| formula | case | functional | remark | result |
|---|---|---|---|---|
| tungsten segregated at the Ir(111)∥N-terminated wz-AlN(000-1) coincidence interface | areal solute density 1/0.77 nm⁻², commensurate 4:3 surface cells, θ = 30°, ε(AlN) = 1%, 1% | RPBE | the same calculation in r2SCAN missed its lab check; an idealized interface, with no sites tried inside the AlN; the fracture surfaces are metastable; includes a transfer of charge that parted faces wouldn't have | Rice-Wang ΔW_sep per solute, solute retained on the cleaved AlN surface (< 0 embrittling) -0.66 eV |
| Ru substituting for Al at the coincidence interface of Al₃Sc(111) with N-terminated WC-type TaN(0001) | areal solute density 1/0.87 nm⁻², commensurate 1:4 surface cells, θ = 0°, ε(TaN) = -1.6%, -1.6% | r²SCAN | this method missed its lab check; an idealized interface, with no sites tried inside the TaN; the conductor would break within itself first; the fracture surfaces are metastable | Rice-Wang ΔW_sep per solute, solute retained on the cleaved Al₃Sc surface (< 0 embrittling) 0.64 eV; segregation-induced change in W_sep per unit area (solute staying on the Al₃Sc fracture surface) 0.12 J/m^2 |
| Ta in place of Al at the Σ = 9 (221) symmetric tilt grain boundary (tilt axis [1-10]) in CsCl-type NiAl | solute coverage of one atom per 0.74 nm² | r²SCAN | not checked against measurements; the cut leaves faces that lie above the crystal's plain ones | solute-induced change in the work of separation per solute atom in the Rice-Wang model, lowest-energy site on either fracture surface (negative = embrittling) 0.09 eV; W_sep(segregated) − W_sep(clean), solute at the lowest-energy site on either fracture surface 0.02 J/m^2; E_seg^FS (substitutional in bulk NiAl → lowest-energy site on either fracture surface, negative = bound) -0.70 eV |
| Ta at the coincidence interface of Cu(111) with two sheets of graphene | one solute atom per 0.66 nm², matched at 12:13 surface cells, rotated by 16.1°, graphene strained by -1.5% and -1.5% | RPBE+D4 | the same calculation in r2SCAN missed its lab check; an idealized interface, with no sites tried inside the graphene | Rice-Wang strengthening potency per solute atom for solute remaining on graphene after fracture (negative for an embrittler) 5.37 eV |
| S at the Ir/TaN coincidence phase boundary, (111) plane of Ir against the N-terminated (0001) plane of WC-type TaN | areal solute density 1/1.02 nm⁻², commensurate 16:13 surface cells, θ = 13.9°, ε(TaN) = 2.7%, 2.7% | GGA-PBEsol | the same calculation in r2SCAN missed its lab check; an idealized interface, with no sites tried inside the TaN; the fracture surfaces are metastable | effect of solute on work of separation, per solute atom, Rice-Wang (positive = cohesion-enhancing, negative = embrittling), Ir-side fracture surface carrying the solute -2.32 eV |
| zirconium atom replacing rhodium at the Σ3 [1-10](111) symmetric tilt grain boundary in RhAl of CsCl type | solute coverage of one atom per 0.61 nm² | r²SCAN | not checked against measurements; the fracture surfaces are metastable | solute-induced change in the work of separation per solute atom in the Rice-Wang model, lowest-energy site on either fracture surface (negative = embrittling) -0.53 eV; W_sep(segregated) − W_sep(clean), solute at the lowest-energy site on either fracture surface -0.14 J/m^2; E_seg^FS (substitutional in bulk RhAl → lowest-energy site on either fracture surface, negative = bound) -2.98 eV |
| Ru substituting for Si at the coincidence interface of Si-terminated CoSi2(111) with two sheets of graphene | one solute atom per 1.10 nm², matched at 3:7 surface cells, rotated by 10.9°, graphene strained by 0.1% and 0.1% | RPBE+D4 | the same calculation in r2SCAN missed its lab check; an idealized interface, with no sites tried inside the graphene | Rice-Wang ΔW_sep per solute, solute retained on the cleaved CoSi₂ surface (< 0 embrittling) -0.04 eV |
| Ru substituting for Co at the coincidence interface of B20 CoSi(001) with Ti-terminated TiN(111) | areal solute density 1/1.15 nm⁻², commensurate 6:15 surface cells, θ = 0°, ε(TiN) = 1.5%, -2.4% | GGA-PBEsol | the same calculation in r2SCAN missed its lab check; an idealized interface, with no sites tried inside the TiN; the interface was relaxed in a higher electronic state; the conductor would break within itself first | Rice-Wang ΔW_sep per solute, solute retained on the cleaved TiN surface (< 0 embrittling) 2.40 eV |
| Cl at the coincidence interface of Ru(0001) with two sheets of graphene | 1 solute atom/0.82 nm², supercell matching 13:16 surface cells, rotation θ = 13.9°, ε(graphene) = -1%, -1% | r2SCAN+rVV10 | the same calculation in r2SCAN missed its lab check; an idealized interface, with no sites tried inside the graphene | effect of solute on work of separation, per solute atom, Rice-Wang (positive = cohesion-enhancing, negative = embrittling), Ru-side fracture surface carrying the solute -3.37 eV; change in work of separation per area for cleavage that leaves the solute on ruthenium -0.66 J/m^2 |
| S at the Mo(110)/Ti(0001) coincidence interface | solute coverage 1 atom per 1.05 nm², 15:14 coincidence cell, 0.4° rotation, Ti strained 1.4% and -0.6% | RPBE | the same calculation in r2SCAN missed its lab check; an idealized interface, with no sites tried inside the Ti; the partner has distorted; a lower, rearranged form isn't counted; the host has moments that may be an artifact | effect of solute on work of separation, per solute atom, Rice-Wang (positive = cohesion-enhancing, negative = embrittling), Ti-side fracture surface carrying the solute -1.54 eV |
| In at the coincidence interface of Mo(110) with TiN(001) | one solute atom per 0.84 nm², matched at 12:10 surface cells, rotated by 26.2°, TiN strained by -1.9% and -4.1% | r²SCAN | this method missed its lab check; an idealized interface, with no sites tried inside the TiN; the fracture surfaces are metastable | Rice-Wang ΔW_sep per solute, solute retained on the cleaved TiN surface (< 0 embrittling) 0.52 eV; segregation-induced change in W_sep per unit area (solute staying on the TiN fracture surface) 0.10 J/m^2 |
| interfacial Ru in Mo(110)/bcc Ta(110) matched in a coincidence cell | solute coverage 1 atom per 0.63 nm², 9:8 coincidence cell, 19.5° rotation, Ta strained 1.1% and 1.1% | RPBE | the same calculation in r2SCAN missed its lab check; an idealized interface, with no sites tried inside the Ta; an atom of the conductor has entered the other material | effect of solute on work of separation, per solute atom, Rice-Wang (positive = cohesion-enhancing, negative = embrittling), Mo-side fracture surface carrying the solute -0.08 eV |
| C interstitial at the coincidence-site interface between Si-terminated CoSi₂(111) and N-terminated WC-type TaN(0001) | areal solute density 1/0.86 nm⁻², commensurate 7:12 surface cells, θ = 10.9°, ε(TaN) = -2.2%, -2.2% | r²SCAN | this method missed its lab check; an idealized interface, with no sites tried inside the TaN; it's nearly two separate defects in one place; a lower structure may exist; the clean interface may be only metastable; a lower, rearranged form isn't counted; the conductor would break within itself first; the fracture surfaces are metastable | Rice-Wang ΔW_sep per solute, solute retained on the cleaved CoSi₂ surface (< 0 embrittling) 1.35 eV; segregation-induced change in W_sep per unit area (solute staying on the CoSi₂ fracture surface) 0.25 J/m^2 |
| Au at the Σ3 (111)[1-10] symmetric tilt grain boundary in bcc Mo | one solute atom per 0.69 nm² | RPBE | only its sign in r2SCAN was checked against measurements | solute-induced change in the work of separation per solute atom in the Rice-Wang model, lowest-energy site on either fracture surface (negative = embrittling) -0.80 eV |
| Zr at the coincidence interface of Rh(111) with O-terminated α-quartz SiO2(0001) | one solute atom per 0.81 nm², matched at 13:4 surface cells, rotated by 13.9°, SiO2 strained by -1.5% and -1.5% | RPBE | the same calculation in r2SCAN missed its lab check; an idealized interface, with no sites tried inside the SiO2; the fracture surfaces are metastable; the bare oxygen-rich face may have a lower form | effect of solute on work of separation, per solute atom, Rice-Wang (positive = cohesion-enhancing, negative = embrittling), Rh-side fracture surface carrying the solute 3.11 eV |
| Sb substituting for Si at the coincidence interface of Si-terminated NiSi2(111) with Ta-terminated WC-type TaN(0001) | one solute atom per 0.88 nm², matched at 7:12 surface cells, rotated by 10.9°, TaN strained by -1% and -1% | r²SCAN | this method missed its lab check; an idealized interface, with no sites tried inside the TaN; the host has moments that may be an artifact; the conductor would break within itself first | Rice-Wang ΔW_sep per solute, solute retained on the cleaved TaN surface (< 0 embrittling) -2.49 eV; segregation-induced change in W_sep per unit area (solute staying on the TaN fracture surface) -0.45 J/m^2 |
| Sn at the Mo/TaN coincidence phase boundary, (110) plane of Mo against the Ta-terminated (0001) plane of WC-type TaN | areal solute density 1/1.05 nm⁻², commensurate 15:14 surface cells, θ = 0.4°, ε(TaN) = 1.4%, -0.7% | RPBE | the same calculation in r2SCAN missed its lab check; an idealized interface, with no sites tried inside the TaN | effect of solute on work of separation, per solute atom, Rice-Wang (positive = cohesion-enhancing, negative = embrittling), Mo-side fracture surface carrying the solute -1.96 eV |
| Si in place of an interfacial Al atom in the RuAl(110)/Ti(0001) coincidence cell | solute coverage 1 atom per 1.26 nm², 10:18 coincidence cell, 5.3° rotation, Ti strained -2.2% and -4.2% | r²SCAN | this method missed its lab check; an idealized interface, with no sites tried inside the Ti; a lower structure may exist; a lower, rearranged form isn't counted; the conductor would break within itself first | effect of solute on work of separation, per solute atom, Rice-Wang (positive = cohesion-enhancing, negative = embrittling), Ti-side fracture surface carrying the solute 3.09 eV; change in work of separation per area for cleavage that leaves the solute on titanium 0.39 J/m^2 |
| Al on the Si site at the coincidence interface between the (110) face of tetragonal MoSi₂ and two graphene layers | 1 solute atom/0.71 nm², supercell matching 4:13 surface cells, rotation θ = 13.9°, ε(graphene) = 2.1%, 1.8% | rev-vdW-DF2 | the same calculation in r2SCAN missed its lab check; an idealized interface, with no sites tried inside the graphene | Rice-Wang ΔW_sep per solute, solute retained on the cleaved MoSi₂ surface (< 0 embrittling) 0.02 eV |
| manganese segregated at the Ru(0001)∥N-terminated WC-type TaN(0001) coincidence interface | areal solute density 1/1.01 nm⁻², commensurate 16:13 surface cells, θ = 13.9°, ε(TaN) = 2.2%, 2.2% | r²SCAN | this method missed its lab check; an idealized interface, with no sites tried inside the TaN; the fracture surfaces are metastable | Rice-Wang ΔW_sep per solute, solute retained on the cleaved TaN surface (< 0 embrittling) -0.38 eV; segregation-induced change in W_sep per unit area (solute staying on the TaN fracture surface) -0.06 J/m^2 |
| interstitial C at the coincidence interface of tetragonal MoSi2(110) with O-terminated α-quartz SiO2(0001) | one solute atom per 1.59 nm², matched at 9:7 surface cells, rotated by 19°, SiO2 strained by 4.4% and 4% | RPBE | the same calculation in r2SCAN missed its lab check; an idealized interface, with no sites tried inside the SiO2; the partner has distorted; the conductor would break within itself first; the fracture surfaces are metastable; the bare oxygen-rich face may have a lower form | Rice-Wang ΔW_sep per solute, solute retained on the cleaved MoSi₂ surface (< 0 embrittling) -0.09 eV |
| N segregated to the coincidence interface between Rh(111) and TiN(001) | areal solute density 1/1.00 nm⁻², commensurate 16:11 surface cells, θ = 4.3°, ε(TiN) = 2.4%, -0.8% | RPBE | the same calculation in r2SCAN missed its lab check; an idealized interface, with no sites tried inside the TiN | effect of solute on work of separation, per solute atom, Rice-Wang (positive = cohesion-enhancing, negative = embrittling), Rh-side fracture surface carrying the solute -1.03 eV |
| In at the Mo/SiO₂ coincidence phase boundary, (110) plane of Mo against the O-terminated (0001) plane of α-quartz SiO₂ | areal solute density 1/1.19 nm⁻², commensurate 17:6 surface cells, θ = 4.7°, ε(SiO₂) = -0.9%, -4.3% | RPBE | the same calculation in r2SCAN missed its lab check; an idealized interface, with no sites tried inside the SiO2; the partner has distorted; the conductor would break within itself first; the fracture surfaces are metastable; the bare oxygen-rich face may have a lower form | effect of solute on work of separation, per solute atom, Rice-Wang (positive = cohesion-enhancing, negative = embrittling), Mo-side fracture surface carrying the solute -2.89 eV |
| interstitial Al at the (11-21) twin boundary in WC-type TaN | one solute atom per 0.66 nm² | r²SCAN | not checked against measurements; the host has moments that may be an artifact | change in Griffith work of interfacial separation per solute atom (Rice-Wang, negative if embrittling), solute kept at the site where cleavage finds it -3.31 eV; change in ideal work of separation per area, solute remaining where cleavage leaves it -0.81 J/m^2; E_FS^seg (interstitial site in bulk TaN, solute unmoved by the cleavage, negative = binding) -9.02 eV |